Calculated properties

Ti₃Sn [Pm3̄m, no. 221] was studied in DFT-PBE, where its C44 equals 85.80 GPa and its isotropic Poisson ratio (VRH) equals 0.350.

La2GaYO6 [R-3] was studied in MACE-MPA-0 (machine-learned potential), where its C44 equals 32.60 GPa.

CdMg4S3Se2 [R3m] was studied in PET-MAD-S 1.6 (machine-learned potential), where its C44 equals 15.75 GPa, its isotropic Poisson ratio (VRH) equals 0.346, its isotropic aggregate VP equals 5.009 km s⁻¹, its polycrystalline transverse sound velocity equals 2.431 km s⁻¹ and its ΘD (elastic) equals 279.4 K.

Within PET-OMat-S (machine-learned potential), Li₂TaPO₆ [R3̄, no. 148] is found to have a C44 of 152.2 GPa, an isotropic Poisson ratio (VRH) of 0.217, an isotropic aggregate VP of 7.716 km s⁻¹, a polycrystalline transverse sound velocity of 4.638 km s⁻¹ and a ΘD (elastic) of 731.1 K.

Within PET-OMAD-S (machine-learned potential), Fe2P-type BaCl₂ is found to have a C44 of 16.76 GPa.

ZrSnH₄ [R3̄m, no. 166] was studied in MACE-MPA-0 (machine-learned potential), where its C44 equals 39.95 GPa, its isotropic Poisson ratio (VRH) equals 0.296, its isotropic aggregate VP equals 5.051 km s⁻¹, its polycrystalline transverse sound velocity equals 2.716 km s⁻¹ and its ΘD (elastic) equals 423.5 K.

ordered AlP₀.₄As₀.₆ [R3m, no. 160] was studied in MACE-MPA-0+D3(BJ) (machine-learned potential), where its C44 equals 33.16 GPa.

Within MACE-MPA-0 (machine-learned potential), CdZn₆O₇ [R3m, no. 160] is found to have a C44 of 28.57 GPa.

Mg₂MoP₂F [P6̄m2, no. 187] was studied in PET-MAD-S 1.6 (machine-learned potential), where its C44 equals 18.59 GPa.

Within PET-MAD-S 1.6 (machine-learned potential), Ca₄GaSb [R3̄m, no. 166] is found to have a C44 of 22.06 GPa.

Within PET-OMat-S (machine-learned potential), MnCo6Pt [P4/mmm] is found to have a C44 of 119.9 GPa.

CdHgTe2 [P3m1] was studied in DFT-PBEsol (remark: doubtful), where its C44 equals 10.47 GPa, its isotropic Poisson ratio (VRH) equals 0.361, its isotropic aggregate VP equals 2.919 km s⁻¹, its polycrystalline transverse sound velocity equals 1.360 km s⁻¹ and its ΘD (elastic) equals 140.4 K.

MgZnSSe [P3m1, no. 156] was studied in CHGNet 0.3.0+D3(BJ) (machine-learned potential), where its C44 equals 6.84 GPa, its isotropic Poisson ratio (VRH) equals 0.414, its isotropic aggregate VP equals 4.360 km s⁻¹, its polycrystalline transverse sound velocity equals 1.668 km s⁻¹ and its ΘD (elastic) equals 199.4 K.

Within MACE-MPA-0 (machine-learned potential), Ag2CuSn [P3m1] is found to have a C44 of 19.60 GPa, an isotropic Poisson ratio (VRH) of 0.403, an isotropic aggregate VP of 3.155 km s⁻¹, a polycrystalline transverse sound velocity of 1.273 km s⁻¹ and a ΘD (elastic) of 161.3 K.

Zn₃SeTe₂ [P3̄m1, no. 164] was studied in PET-OMAD-S (machine-learned potential), where its C44 equals 36.02 GPa, its isotropic Poisson ratio (VRH) equals 0.315, its isotropic aggregate VP equals 3.832 km s⁻¹, its polycrystalline transverse sound velocity equals 1.993 km s⁻¹ and its ΘD (elastic) equals 239.9 K.

Within MACE-MPA-0 (machine-learned potential), Ca3Cu3SbPAs [P-6] is found to have a C44 of 40.12 GPa.

Within PET-MAD-S 1.6 (machine-learned potential), ordered Sn₀.₁₂₅Ge₀.₈₇₅ [P3m1, no. 156] is found to have a C44 of 28.59 GPa.

Ti₄PdPt₃Ge₄ [P4̄3m, no. 215] was studied in DFT-PBEsol, where its C44 equals 83.44 GPa, its isotropic Poisson ratio (VRH) equals 0.331, its isotropic aggregate VP equals 5.102 km s⁻¹, its polycrystalline transverse sound velocity equals 2.562 km s⁻¹ and its ΘD (elastic) equals 331.4 K.

Fe [Fm3̄m, no. 225] was studied in DFT-PBEsol (remark: doubtful), where its C44 equals 270.6 GPa, its isotropic Poisson ratio (VRH) equals 0.250, its isotropic aggregate VP equals 7.822 km s⁻¹, its polycrystalline transverse sound velocity equals 4.515 km s⁻¹ and its ΘD (elastic) equals 696.2 K. Measurements on Fe (Im-3m) find a longitudinal speed of sound of 5950 m/s (298 K, electrolytic iron). Measurements on Fe (bcc, Im-3m) find a Poisson's ratio of 0.293 and a transverse speed of sound of 3.25 km/s (298 K). Measurements on Fe (α, bcc, Im-3m) find a Debye temperature of 467 K.

Within PET-OMat-S (machine-learned potential), TaW₃N₄ [P3̄m1, no. 164] is found to have a C44 of 208.2 GPa, an isotropic Poisson ratio (VRH) of 0.256, an isotropic aggregate VP of 6.339 km s⁻¹, a polycrystalline transverse sound velocity of 3.629 km s⁻¹ and a ΘD (elastic) of 548.6 K.

Ge₃C [P4̄m2, no. 115] was studied in DFT-PBEsol, where its C44 equals 77.16 GPa, its isotropic Poisson ratio (VRH) equals 0.255, its Vickers hardness (empirical model) equals 9.389 GPa, its isotropic aggregate VP equals 5.784 km s⁻¹, its polycrystalline transverse sound velocity equals 3.316 km s⁻¹ and its ΘD (elastic) equals 427.6 K.

Cd₂ZnS₃ [P3m1, no. 156] (in the unit cell of Cd₂ZnSe₃) was studied in MACE-MPA-0 (machine-learned potential), where its C44 equals 14.80 GPa, its isotropic Poisson ratio (VRH) equals 0.237, its isotropic aggregate VP equals 3.516 km s⁻¹, its polycrystalline transverse sound velocity equals 2.064 km s⁻¹ and its ΘD (elastic) equals 224.4 K.

Within DFT-PBEsol, CsCl-type RhAl is found to have a C44 of 115.8 GPa, an isotropic Poisson ratio (VRH) of 0.301, an isotropic aggregate VP of 6.432 km s⁻¹, a polycrystalline transverse sound velocity of 3.434 km s⁻¹ and a ΘD (elastic) of 482.5 K.

Within PET-OMat-S (machine-learned potential), Li₂TaAsO₆ [R3, no. 146] is found to have a C44 of 143.4 GPa, an isotropic Poisson ratio (VRH) of 0.191, an isotropic aggregate VP of 7.084 km s⁻¹, a polycrystalline transverse sound velocity of 4.377 km s⁻¹ and a ΘD (elastic) of 670.6 K.